First-principles data

BiLiO6Te (space group #74), biaxially strained by +1% in the (001) plane
functional: PET-OMat-S+D3(BJ) (machine-learned potential)
E_strain: 1.748 meV per atom
average in-plane normal stress (+ tensile, − compressive): 1.705 GPa

hexagonal-diamond Ge, uniaxial [11-20] strain of +1.6%
functional: PBEsol
E_strain: 2.077 meV per atom
tension-positive uniaxial stress: 1.760 GPa

CSnTi2 MAX phase, [11-20]–[1-100] shear strain: +1.5%
functional: PBE
E_strain: 0.864 meV per atom
shear stress σs: 1.259 GPa

A-La2O3, biaxially strained by -0.5% in the (0001) plane
functional: PBE
E_strain: 0.642 meV per atom
average in-plane normal stress (+ tensile, − compressive): -1.133 GPa

PdNi2 (space group Immm), -0.75% uniaxial strain along [001]
functional: MEAM (force field)
E_strain: 0.386 meV per atom
tension-positive uniaxial stress: -1.346 GPa

Re7W (space group #47), +3% [100] uniaxial strain, lateral dimensions fixed
functional: SevenNet-0 (machine-learned potential)
E_strain: 16.08 meV per atom
tension-positive uniaxial stress: 10.81 GPa

I3La5Si5 (space group #12), biaxially strained by -1% in the (001) plane
functional: PET-OMat-S (machine-learned potential)
E_strain: 1.343 meV per atom
average in-plane normal stress (+ tensile, − compressive): -0.740 GPa

high tridymite (O2Si), uniaxial [0001] strain of +0.8%
functional: RPBE
E_strain: 0.697 meV per atom
tension-positive uniaxial stress: 1.560 GPa

ordered AlSe0.5S0.5, 2D sheet, +3% equibiaxial in-plane strain
functional: PBEsol
E_strain: 15.17 meV per atom
mean in-plane stress (σxx + σyy)/2 (negative in compression): 2.675 N/m

Hf3ZrO8 (space group Pmm2), -1% uniaxial strain along [001]
functional: LDA
E_strain: 1.340 meV per atom
tension-positive uniaxial stress: -3.724 GPa

Ba2O6PbTi (space group #25), uniaxial [100] strain of -1.2%
functional: PBEsol
E_strain: 1.477 meV per atom
tension-positive uniaxial stress: -2.533 GPa

AsInNi6 (space group #123), biaxially strained by -1.5% in the (001) plane
functional: MACE-MPA-0 (machine-learned potential)
E_strain: 3.815 meV per atom
average in-plane normal stress (+ tensile, − compressive): -3.377 GPa

O6Si2Ti (space group #21), uniaxial [010] strain of -2.4%
functional: PET-OMat-S (machine-learned potential)
E_strain: 2.294 meV per atom
tension-positive uniaxial stress: -1.858 GPa

B20 CoSi (space group #198), biaxially strained by +0.5% in the (001) plane
functional: PET-OMAD-S (machine-learned potential)
E_strain: 0.660 meV per atom
average in-plane normal stress (+ tensile, − compressive): 2.011 GPa

LiNbO3 (space group #99), [001]–[110] shear strain: +3.38%
functional: revPBE
remark: doubtful: it relaxed to a cell whose proportions differ from the given one's by over 8%
E_strain: 1.014 meV per atom
shear stress σs: 0.704 GPa

BiInO3 (space group Pnma), +3% biaxial strain in the (001) plane
functional: PBE+D3
E_strain: 15.47 meV per atom
average in-plane normal stress (+ tensile, − compressive): 5.558 GPa

ordered CuIn0.5Al0.5O2 (space group #12), uniaxial [010] strain of -0.8%
functional: PET-MAD-S 1.6 (machine-learned potential)
E_strain: 0.469 meV per atom
tension-positive uniaxial stress: -1.555 GPa

TaVN2 (space group P-6), +1.5% uniaxial strain along [0001]
functional: SevenNet-0 (machine-learned potential)
E_strain: 2.343 meV per atom
tension-positive uniaxial stress: 4.656 GPa

Ba3Si6N2O12 (space group P-3), +1% uniaxial strain along [1-100]
functional: r2SCAN
E_strain: 0.492 meV per atom
tension-positive uniaxial stress: 1.364 GPa

O5Ta2 (space group #65), uniaxial [010] strain of +2%
functional: PBE
E_strain: 4.147 meV per atom
tension-positive uniaxial stress: 4.789 GPa

Co3FeMnNi3 (space group #166), biaxially strained by +1.6% in the (0001) plane
functional: MEAM (force field)
E_strain: 5.959 meV per atom
average in-plane normal stress (+ tensile, − compressive): 5.132 GPa

Li4CaB2O6 (space group Pnnm), +3% biaxial strain in the (100) plane
functional: PBE
E_strain: 6.301 meV per atom
average in-plane normal stress (+ tensile, − compressive): 3.546 GPa

C4Ta3Zr (space group #12), biaxially strained by -0.5% in the (001) plane
functional: PET-OMat-S (machine-learned potential)
E_strain: 1.104 meV per atom
average in-plane normal stress (+ tensile, − compressive): -3.095 GPa

ordered Hg0.5Zn0.5Se (space group #156), biaxially strained by +1% in the (0001) plane
functional: PBE
E_strain: 1.095 meV per atom
average in-plane normal stress (+ tensile, − compressive): 0.816 GPa

ordered Cd0.5Hg0.5S0.5Te0.5 (space group #25), biaxially strained by +2% in the (001) plane, cell otherwise fixed
functional: Stillinger-Weber (force field)
E_strain: 7.702 meV per atom
average in-plane normal stress (+ tensile, − compressive): 2.047 GPa

ordered WSe1.75Te0.25 (space group #156), biaxially strained by -1.5% in the (0001) plane
functional: SevenNet-0+D3(BJ) (machine-learned potential)
E_strain: 6.157 meV per atom
average in-plane normal stress (+ tensile, − compressive): -3.239 GPa

AgCdMg2 (space group #225), uniaxial [111] strain of -1%
functional: PET-MAD-S 1.6 (machine-learned potential)
E_strain: 0.788 meV per atom
tension-positive uniaxial stress: -1.338 GPa

ordered Ga0.5Al0.5P0.75As0.25 (space group #6), uniaxial [100] strain of +1.2%
functional: PET-MAD-S 1.6 (machine-learned potential)
E_strain: 1.132 meV per atom
tension-positive uniaxial stress: 1.437 GPa

h-BN, biaxially strained by +1.5% in the (0001) plane
functional: LDA
E_strain: 13.19 meV per atom
average in-plane normal stress (+ tensile, − compressive): 15.47 GPa

FePt3Ni2 (space group Pmmm), +0.5% biaxial strain in the (001) plane
functional: EAM (force field)
E_strain: 0.533 meV per atom
average in-plane normal stress (+ tensile, − compressive): 1.345 GPa

ordered Na0.75Li0.25S (space group #156), biaxially strained by +2% in the (0001) plane
functional: PBEsol+D3(BJ)
E_strain: 4.160 meV per atom
average in-plane normal stress (+ tensile, − compressive): 1.607 GPa

matlockite-type BaClF (space group #129), biaxially strained by +2.4% in the (001) plane
functional: PET-OMat-S (machine-learned potential)
E_strain: 4.405 meV per atom
average in-plane normal stress (+ tensile, − compressive): 1.147 GPa